Lu2Ta3ReRu9Sn5 (No. 119) was studied in DFT-r2SCAN, where its bulk modulus B_0 equals 216 GPa.
Ta2VO7 (No. 15) was studied in r2SCAN+U+rVV10, where its computed min. direct gap equals 0.91 eV.